First-principles data

| crystal | case | theory | remark | O K-edge absorption onset at a cross section of 0.25 Mb [eV] | absorption-weighted mean photon energy ⟨E⟩ at the O K edge from 528 to 548 eV [eV] | O K-edge XANES peak energy (peak 1 of 2) [eV] | position of the 2nd of 2 oxygen K-edge absorption peaks [eV] |
|---|---|---|---|---|---|---|---|
| non-crystalline InGaZnO4 | mean spectrum of 8 random O atoms, sample 3, generated by quenching, no defect introduced, smeared by 1 eV, energy axis anchored to the peak position measured for ZnO | r²SCAN with a full core hole | such values missed their lab check; a learned potential made the glass | 532.09 | 538.57 | 534.5 | 537.9 |